WHfO<sub>5</sub> (C2/m), uniaxial strain ∥ [001]: +0.5%; DFT-r2SCAN (remark: doubtful); mean electron effective mass 1.32 electron masses